First-principles data

HSE06 gives CuHS (P2<sub>1</sub>3, cubic) a calculated E<sub>g</sub> (direct) of 3.36 eV.
PBE gives NiPtF<sub>6</sub> (R-3, rhombohedral) a calculated E<sub>g</sub> (direct) of 1.13 eV.
HSE06 predicts that NaPbSb (P6<sub>3</sub>mc, hexagonal) has a calculated E<sub>g</sub> (direct) of 1.03 eV.
r2SCAN predicts that clinopyroxene CaMnSi<sub>2</sub>O<sub>6</sub> has a calculated E<sub>g</sub> (direct) of 3.23 eV.